Relaxed structures from a DFT study of the aqueous equilibrium [Pt(C3H4N2)(H2O)3]²⁺ + C3H4N2 ⇌ [Pt(C3H4N2)2(H2O)2]²⁺ + H2O; ligand, in any protonation state: imidazole

They can include metastable forms and fragments. Learned potentials proposed many of the starting structures.

A dissolved species (6 C, 12 H, 4 N, 2 O and 1 Pt atoms, charge +2, singlet), relaxed in B3LYP-D4 in a continuum of water:
25
pbc="F F F"
Pt -1.152 0.306 -0.592
C -0.244 -0.178 3.441
C -0.811 0.507 2.398
N -0.568 -0.208 1.237
C 0.128 -1.297 1.564
N 0.335 -1.299 2.891
H -0.203 0.034 4.505
H -1.361 1.443 2.394
H 0.479 -2.065 0.88
C 2.93 0.294 -1.422
C 1.846 0.68 -0.679
N 0.717 0.114 -1.247
C 1.104 -0.601 -2.304
N 2.437 -0.505 -2.429
H 3.988 0.517 -1.323
H 1.792 1.313 0.202
H 0.458 -1.173 -2.965
O -3.134 0.524 0.032
O -1.783 0.811 -2.521
H -3.283 1.349 0.529
H -2.735 1.017 -2.562
H 0.84 -2.023 3.401
H 2.988 -0.957 -3.158
H -1.326 1.591 -2.884
H -3.444 -0.195 0.612

A dissolved species (6 C, 12 H, 4 N, 2 O and 1 Pt atoms, charge +2, singlet), relaxed in B3LYP-D4 in a continuum of water:
25
pbc="F F F"
Pt 0.213 -0.938 -0.917
C -0.738 -1.284 3.12
C 0.005 -1.61 2.017
N -0.483 -0.882 0.944
C -1.496 -0.134 1.383
N -1.667 -0.361 2.696
H -0.685 -1.622 4.151
H 0.841 -2.296 1.914
H -2.092 0.553 0.789
C 0.948 3.115 -0.3
C 1.041 1.798 0.065
N 0.411 1.041 -0.91
C -0.055 1.876 -1.84
N 0.26 3.134 -1.492
H 1.309 4.022 0.177
H 1.505 1.345 0.935
H -0.602 1.597 -2.736
O 0.912 -0.996 -2.886
O 0.021 -3.018 -0.993
H -2.379 0.083 3.275
H 0.019 3.964 -2.031
H 0.928 -1.897 -3.258
H 1.82 -0.655 -2.979
H -0.793 -3.354 -0.575
H 0.756 -3.48 -0.551

A dissolved species (6 C, 12 H, 4 N, 2 O and 1 Pt atoms, charge +2, singlet), relaxed in B3LYP-D4 in a continuum of water:
25
pbc="F F F"
Pt 0.356 0.702 1.038
C 1.233 0.29 -3.012
C 1.17 -0.191 -1.731
N 0.681 0.819 -0.92
C 0.449 1.885 -1.687
N 0.777 1.588 -2.955
H 1.561 -0.17 -3.94
H 1.434 -1.168 -1.337
H 0.058 2.843 -1.355
C -2.265 -2.35 -0.04
C -1.784 -1.073 -0.149
N -0.747 -0.929 0.758
C -0.599 -2.09 1.399
N -1.507 -2.962 0.933
H -3.068 -2.866 -0.56
H -2.1 -0.259 -0.795
H 0.133 -2.309 2.172
O 0.039 0.53 3.099
O 1.485 2.444 1.296
H 0.594 1.123 3.637
H 1.467 2.801 2.202
H -1.609 -3.924 1.254
H 0.699 2.23 -3.743
H 2.426 2.317 1.079
H -0.882 0.719 3.356

A dissolved species with 12 outer waters (6 C, 36 H, 4 N, 14 O and 1 Pt atoms, charge +2, singlet), relaxed in B3LYP-D4 in a continuum of water:
61
pbc="F F F"
Pt 0.602 -0.011 -0.032
C 0.826 -0.223 4.131
C 0.6 0.459 2.964
N 0.82 -0.413 1.913
C 1.168 -1.592 2.433
N 1.179 -1.503 3.772
H 0.766 0.091 5.17
H 0.303 1.49 2.801
H 1.408 -2.489 1.869
C 4.648 -1.01 -0.256
C 3.592 -0.36 0.329
N 2.454 -0.652 -0.403
C 2.815 -1.46 -1.402
N 4.135 -1.691 -1.335
H 5.704 -1.042 0
H 3.565 0.285 1.202
H 2.152 -1.873 -2.157
O -1.311 0.667 0.4
O 0.36 0.348 -2.06
H -1.855 0.897 -0.415
H -0.391 -0.219 -2.39
H 1.417 -2.278 4.421
H 4.671 -2.287 -1.996
H 0.079 1.3 -2.237
H -1.828 -0.041 0.897
O -4.712 1.922 0.053
H -4.05 1.738 -0.653
H -5.486 2.279 -0.409
O -1.514 -2.746 -0.475
H -0.574 -2.545 -0.329
H -1.965 -2.292 0.274
O 1.817 -3.552 5.594
H 2.711 -3.912 5.487
H 1.235 -4.327 5.542
O -1.377 3.176 1.609
H -1.394 2.255 1.264
H -2.278 3.507 1.476
O -0.527 2.787 -2.44
H -0.203 3.357 -1.695
H -0.315 3.254 -3.283
O -2.72 1.314 -1.743
H -2.579 0.465 -2.218
H -2.052 1.941 -2.111
O -5.171 -0.427 1.372
H -5.609 -0.218 2.211
H -5.061 0.444 0.91
O -2.636 -1.25 1.588
H -2.386 -1.414 2.511
H -3.6 -0.991 1.591
O 0.042 4.08 -4.804
H 0.808 3.699 -5.262
H -0.683 4.009 -5.445
O 0.319 4.209 -0.286
H -0.272 3.88 0.437
H 1.209 3.918 -0.032
O 5.638 -3.299 -3.096
H 5.252 -4.175 -3.257
H 5.739 -2.913 -3.981
O -1.8 -1.132 -2.652
H -1.776 -1.784 -1.902
H -1.909 -1.648 -3.465
